First-principles data

## orthorhombic ordered W<sub>0.5</sub>Mo<sub>0.5</sub>Se<sub>3</sub> (Pmma)
PBE+D3(BJ) results
distance from molybdenum to the furthest atom in its first coordination sphere: 2.482 angstrom

## monoclinic ordered MoTe<sub>0.75</sub>S<sub>1.25</sub> (Cm), -1% biaxial strain in the (100) plane
PBE+D3(BJ) results
distance from molybdenum to the furthest atom in its first coordination sphere: 2.722 angstrom
ε<sub>⊥</sub> (normal to the (100) plane): 0.434 %

## monoclinic ordered W<sub>0.25</sub>Mo<sub>0.75</sub> (C2/m), -1.5% biaxial strain in the (010) plane
r2SCAN results
distance from molybdenum to the furthest atom in its first coordination sphere: 2.747 angstrom
ε<sub>⊥</sub> (normal to the (010) plane): 1.337 %

## monoclinic WMo<sub>3</sub>Se<sub>3</sub>Te<sub>5</sub> (Pm), +3% biaxial strain in the (001) plane
r²SCAN+D3(BJ) results
distance from molybdenum to the furthest atom in its first coordination sphere: 2.997 angstrom
ε<sub>⊥</sub> (normal to the (001) plane): -3.400 %